Computed values

formula	case	method	remark	result
OH⁻ attack on Si(SiH₃)₃–Br (molecular model of silicon after a halogen etch) in water with rupture of the Si–Br bond	with 3 extra water molecules treated explicitly, 1 mol L⁻¹ etchant, direct pathway involving no adduct	r2SCAN-D4/SMD//B3LYP-D4	this method missed its lab check; the change with temperature is unreliable; rough, as its top isn't a saddle	log10(k_Eyring/s⁻¹) per bond at 80 °C with 1 mol/L etchant 5.4
gas-phase dissociative ionization e⁻ + Zn(OH)(iPr-amd) → Zn(OH) + iPr-amd⁺ (rearranged) + 2 e⁻	iPr-amd: N,N'-diisopropylacetamidinato	ωB97M-V//ωB97X-D3(BJ)	not checked against measurements	thermodynamic threshold energy at 0 K 9.24 eV